Calculated properties

RPBE//r2SCAN+rVV10 predicts that the etch step CH3F(g) → CH3 (on 1 O) + F (on 1 In and 1 Zn) (CH3F breaking its C-F bond) on clean surface of amorphous InGaZnO4 (1.16 nm^2 surface supercell) (remark: not checked against measurements; one patch of a glass that a learned potential made) has an E_ads of the reactant prior to reaction (more negative = stronger binding) of -0.26 eV and an energy change from the separated reactants to the product of 0.06 eV. r2SCAN+rVV10//rev-vdW-DF2 predicts that the surface reaction CH2CHC_ads → CHCHC_ads + H_ads on single-crystal Ru(0001) (remark: the same calculation in rev-vdW-DF2 missed its lab check) has an activation barrier relative to the adsorbed reactant of 0.33 eV.